First-principles data

* Ag2FeSiS4 [Pc]: DFT-r2SCAN computed smallest direct gap 0.85 eV
* Ba2SrMoO6 [C2/m]: DFT-r2SCAN computed smallest direct gap 2.71 eV
* Tl3VS4 (thallium vanadium sulfide) [I-43m]: r²SCAN+rVV10 computed smallest direct gap 2.11 eV, computed band gap in the presence of spin-orbit coupling 2.09 eV [expt.: optical gap = 1.8 eV (optical transmittance edge)]
* Sr2P4O12·6H2O [P-1]: DFT-r2SCAN computed smallest direct gap 6.25 eV
* Ag2InGaO4 [P-3m1]: DFT-r2SCAN computed smallest direct gap 1.71 eV
* LiMgAs [F-43m]: DFT-r2SCAN computed smallest direct gap 2.38 eV
* K2TiO3 (potassium metatitanate) [Cmcm]: DFT-r2SCAN computed smallest direct gap 3.98 eV
* Ba2HfTiO6 [P4mm]: DFT-r2SCAN computed smallest direct gap 2.98 eV, computed band gap in the presence of spin-orbit coupling 2.94 eV [expt.: BaHf0.5Ti0.5O3 (alloy, amorphous): optical gap = 4.6 eV (film, direct allowed transition fit, spectroscopic ellipsometry)]